DFT results

Calculations on thermal ALD of Rh on Rh(111) from Rh(EtCp)(cod), then NH3, then H2 (doses: 10 Pa for 2 s then 100 Pa for 10 s then 100 Pa for 10 s, with 5 s purges, cod: 1,5-cyclooctadiene) with a mean-field microkinetic model on r²SCAN+rVV10//rev-vdW-DF2 (worse than guessing on published processes) (remark: this model missed its lab check; the model has no sink for the precursor's carbon, so any that stays limits growth; the slab's lower magnetic state isn't used; no growth of Rh; that may be false, as this functional puts deposition too far uphill) yield a net areal density of Rh atoms added per cycle at 100 °C of 0.00 atoms/nm².